Compound & Space group & System & Method & Remark & Result \\
\hline
Pt & Fm$\bar{3}$m & freestanding 0.78-nm-thick (100)-oriented thin film, 4-monolayer film, J ∥ [011], 300 K & RPBE on rescaled PBEsol geometries & not checked against measurements & ballistic Landauer conductance per unit width at μ − E$_F$ = -0.2 eV 15.5 G₀/nm; ballistic Landauer conductance per unit width at μ − E$_F$ = -0.1 eV 15.6 G₀/nm; ballistic Landauer conductance per unit width at μ − E$_F$ = +0.1 eV 14.5 G₀/nm; ballistic Landauer conductance per unit width at μ − E$_F$ = +0.2 eV 12.0 G₀/nm \\
Σ33 (714)[11-2] symmetric tilt grain boundary in diamond-cubic Si & - & - & DFT-r2SCAN & may depend on the cell's size & distance from the center of the largest interstitial hole to the nearest nucleus 2.77 Å \\
amorphous HfO$_2$ (6.7 F nm⁻²) & - & ligand transfer F* + Si(CH3)3(NMe2) → NMe2* + SiF(CH3)3, which hands NMe2 to a top Hf atom (originally bonded to 5 F and 1 O), cell area 1.19 nm² & ωB97M-V//r²SCAN+rVV10 & r2SCAN+rVV10 missed its lab check on barriers; one patch of a glass that a learned potential made; the surface is metastable, as it has a lower form & activation barrier relative to the adsorbed state 1.28 eV; transition-state energy relative to the separated reactants 0.02 eV; reverse activation energy from the adsorbed products 0.53 eV; overall barrier including desorption (largest rise from any state to a later one) 1.28 eV \\
the reaction chain-C6* → 2 CCC* on Rh(111) & - & chain-C6: a chain of bare carbon atoms & r²SCAN+rVV10//rev-vdW-DF2 & not checked against measurements; the slab's lower magnetic state isn't used & Δ$_r$E for separately adsorbed species 0.09 eV \\
bare, unpassivated NiSi(010) (space group No. 62, Pnma setting, b shortest) & - & C atom (bonded to H and 2 C; one of 2 alike) of intact adsorbed Pt(MeCp)Me3, at a coverage of 0.89/nm² & RPBE ΔSCF on r²SCAN+rVV10 geometries & not checked against measurements; the thin slab distorts; the surface is metastable, as it has a lower form; partly dissociated, with a bond stretched by over 18%; at best metastable, as a reacted form is lower & core-level C 1s binding-energy shift (relative to C bonded to H, 2 C and Pt in gaseous Pt(MeCp)Me3, 1.43, 1.43 and 2.33 Å from its heavy neighbours, after adding the adsorbate-free surface's work function) -1.45 eV \\
gaseous AlCl2(Me-amd) & - & name: dichloro(N,N'-dimethylacetamidinato)aluminium & ωB97M-V//ωB97X-D3(BJ) & - & cation relaxation energy (E$_{relaxed}$ − E$_{neutral}$ geometry) -0.30 eV \\
Si–O scission (cluster: Si(CH$_3$)(OH)$_2$-OSi(OH)$_3$, model for: low-k OSG, etchant: aq. OH⁻) & - & 3 additional explicit water molecules, 1 M etchant, associative mechanism & ωB97M-V/SMD//B3LYP-D4 & this method missed its lab check; the change with temperature is unreliable & Gibbs free energy barrier at 80 °C (largest rise from the reactants or any preceding minimum) 59.8 kJ/mol; log10 k (Eyring, per bond, k in s⁻¹, 80 °C, 1 M etchant) 4.0 \\
amorphous InGaO_x (In/Ga = 3/1) & - & O atom (bonded to 4 In; 2.71 Å from the defect) at an O vacancy (charge +2; the missing O was bonded to 4 In and 1 Ga; nearest metals Ga at 2.2 Å, In at 2.2 Å, In at 2.4 Å, In at 2.5 Å and In at 2.6 Å) & LAK on r²SCAN geometries & such values missed their lab check; a learned potential made the glass; includes a lasting rearrangement of the glass & C_Q (e²qQ/h) of ¹⁷O 2.90 MHz \\
bare (0001)-oriented ruthenium surface & - & Br atom (bonded to 3 Ru of the surface; one of 2 alike) of reacted Br2 (split into 2 × Br (on Ru)), at a coverage of 0.99/nm² & PBEsol ΔSCF on r²SCAN+rVV10 geometries & not checked against measurements; other products may be lower & Br 3d5/2 XPS BE shift (ref. Br bonded to Br in Br$_2$ gas, adsorbate-free surface WF added) -2.91 eV \\
W (110), bare & - & isopropoxodimethylaluminium adsorbed on a full inhibitor layer of bis(dimethylamino)dimethylsilane (bound by SiMe2(NMe2)2 → SiC4H12N* + C2H6N*; 1.3 per nm²), less one molecule per cell,, supercell area of 1.48 nm² & transition-state theory on optB88-vdW//r²SCAN+rVV10 & not checked against measurements; with estimated vibrations & E$_a$(molecular desorption, 250 °C) in the Arrhenius rate law 2.40 eV; decadic logarithm of the molecular desorption rate constant in s⁻¹ at 150 °C -8.7; decadic logarithm of the molecular desorption rate constant in s⁻¹ at 250 °C -3.2; decadic logarithm of the molecular desorption rate constant in s⁻¹ at 350 °C 0.5 \\
amorphous InGaZnO$_4$ film surface with an areal OH density of 6.9/nm² & - & reaction O-[C3H9Si]* + Ru(EtCp)2 → O-Ru(EtCp)* + [C3H9Si]EtCp (Ru(EtCp)2 = bis(ethylcyclopentadienyl)ruthenium) at a full inhibitor layer of (dimethylamino)trimethylsilane (bound by SiMe3(NMe2) + H* → SiC3H9* + C2H7N; 3.4 per nm²), less one molecule per cell,, supercell area of 1.16 nm² & rev-vdW-DF2//r²SCAN+rVV10 & not checked against measurements; from a constrained structure, not a true saddle; one patch of a glass that a learned potential made; the slab has a lower form & transition-state energy relative to the separated reactants 5.02 eV; activation energy from the adsorbed state 5.70 eV \\
gas-phase dissociative ionization e⁻ + Si(O)Me → SiMe⁺ + O + 2 e⁻ & - & - & r²SCAN-D4//ωB97X-D3(BJ) & not checked against measurements & E$_{th}$ (thermochemical, 0 K) 13.49 eV \\